alpha-aluminum oxide, Cl(O)–Ge(Al) complex, charge 0, atom: Cl with 3 Al at 2.13 to 2.24 Å, 1 Ge at 2.46 Å and 5 O at 2.70 to 2.74 Å, part of the defect by HSE06 ΔSCF on r²SCAN geometries (remark: such values missed their lab check, which had only other elements) → Cl 2p core-level shift with respect to Cl_O in the +1 charge state -1.01 eV